r2SCAN + transition-state theory gives interstitial H in amorphous InGaZnO4 of low density (4.75 g/cm³) (168-atom sample no. 2) (remark: a learned potential made the glass; the activation energy is too high, to judge by measurements) an activation energy of the defect's diffusivity (charge +1, 100 to 400 °C) of 1.52 eV and a log10 of the diffusivity's Arrhenius prefactor in cm²/s (charge +1, 100 to 400 °C) of -1.3.